{"compound": "cubic Mg4TiSiO8", "space_group": "F-43m", "method": "HSE", "remark": "doubtful: it includes the strain energy of another functional's geometry", "mixing energy relative to Mg2SiO4 and Mg2TiO4 in the Fd-3m structure [meV atom⁻¹]": 11.68}